gamma-TiCu(100) surface, 9.4 Å film by SCAN => density of states within about 0.2 eV of the Fermi energy 0.785 states/eV per atom
In4AlP5(11-20) surface [R3m], 8.3 Å film by DFT (r2SCAN) (remark: doubtful: it includes the strain energy of another functional's geometry) => surface energy γ 0.7 J m⁻²